Calculated properties

Within r2SCAN, ScZr2Ru5Si2 (P4/mbm) is found to have a DOS at the Fermi level of 0.32 per eV per atom.
Mg9In2Al (P4/mmm) was studied in r2SCAN, where its DOS at the Fermi level equals 0.35 per eV per atom.
AuTeO4 (P21/c) was studied in r2SCAN, where its DOS at the Fermi level equals 0.061 per eV per atom.
La12Co5Ru (C2/m) was studied in r2SCAN+rVV10, where its DOS at the Fermi level equals 1.01 per eV per atom.
Zr2Se3 (P-31c) was studied in r2SCAN, where its DOS at the Fermi level equals 0.42 per eV per atom.
Fe2CoIr9 (P4/mmm) was studied in r2SCAN, where its DOS at the Fermi level equals 0.80 per eV per atom.
Within r2SCAN, Zr2CoCu (P4/mmm) is found to have a DOS at the Fermi level of 0.69 per eV per atom.
Y3PtIn3Sn2 (P-62m) was studied in r2SCAN, where its DOS at the Fermi level equals 0.49 per eV per atom.
Within r2SCAN, Mg5AgAl (C2/c) is found to have a DOS at the Fermi level of 0.37 per eV per atom.
Sr2Cu9Al (Cmmm) was studied in r2SCAN, where its DOS at the Fermi level equals 0.45 per eV per atom.
Mn2CrGeSe6 (R3) was studied in r2SCAN, where its DOS at the Fermi level equals 0.26 per eV per atom.
Within r2SCAN, LaMgCo2Ge2 (P4mm) is found to have a DOS at the Fermi level of 0.52 per eV per atom.
BaCa3Mg8 (R3m) was studied in r2SCAN, where its DOS at the Fermi level equals 0.73 per eV per atom.
Within r2SCAN, YNiRuGe2 (I-4m2) is found to have a DOS at the Fermi level of 0.45 per eV per atom.
Ba3Mn2O6 (I4/mmm) was studied in r2SCAN+U, where its DOS at the Fermi level equals 0.15 per eV per atom.
Y4BiAs2 (Cmcm) was studied in r2SCAN+rVV10, where its DOS at the Fermi level equals 0.51 per eV per atom.
monoclinic Cr5Te8 was studied in r2SCAN+rVV10, where its DOS at the Fermi level equals 0.28 per eV per atom.
Within r2SCAN, Ag2GeSbS4 (Pmn21) is found to have a DOS at the Fermi level of 0.15 per eV per atom.
Ba2CaPt9 (R-3m) was studied in r2SCAN, where its DOS at the Fermi level equals 0.61 per eV per atom.
Within r2SCAN, RuRhPd (P4/nmm) is found to have a DOS at the Fermi level of 1.15 per eV per atom.
Within r2SCAN, TiNbFe2 (P4/mmm) is found to have a DOS at the Fermi level of 0.82 per eV per atom.
Ba3Ca (Immm) was studied in r2SCAN, where its DOS at the Fermi level equals 0.55 per eV per atom.
Within r2SCAN, VNiPd (Pmmm) is found to have a DOS at the Fermi level of 0.70 per eV per atom.
Rh3Zn5 (I4/mmm) was studied in r2SCAN, where its DOS at the Fermi level equals 0.24 per eV per atom.
Within r2SCAN, YSc2SnN (P4/mmm) is found to have a DOS at the Fermi level of 0.68 per eV per atom.
LaY4Au5 (P4/mmm) was studied in r2SCAN, where its DOS at the Fermi level equals 0.57 per eV per atom.
Within r2SCAN, MnZr2Se4 (C2/m) is found to have a DOS at the Fermi level of 0.30 per eV per atom.
Pt5Cu (C2/m) was studied in r2SCAN, where its DOS at the Fermi level equals 1.13 per eV per atom.
Within r2SCAN, Ca5Ag2Sn5 (C2/m) is found to have a DOS at the Fermi level of 0.40 per eV per atom.
Within r2SCAN, CaAgAl3 (I4mm) is found to have a DOS at the Fermi level of 0.38 per eV per atom.
Within r2SCAN, Ni3Pd4Cu (C2/m) is found to have a DOS at the Fermi level of 0.80 per eV per atom.
Within r2SCAN, Mg6AgIn3 (P21/m) is found to have a DOS at the Fermi level of 0.36 per eV per atom.